[r2SCAN] amorphous InGaZnO₄ cooled from the melt at 3 K/ps, O atom (bonded to 1 In and 3 Ga; to 1 In and 2 Ga without the defect; 2.87 Å from the defect) at an O vacancy (charge +2; the missing O was bonded to 2 In and 2 Ga; nearest metals Ga at 2.0 Å, Ga at 2.3 Å, In at 2.5 Å, In at 2.5 Å and Ga at 3.0 Å) (remark: not checked against measurements; a learned potential made the glass; without the cell's charged background, about 0.2 eV higher per unit of positive charge; with the core hole its sign may differ): initial-state chemical shift of the O 1s binding energy from its mean in the defect-free film = 0.78 eV, initial-state oxygen 1s core-electron binding energy minus that of the same atom without the defect = 0.58 eV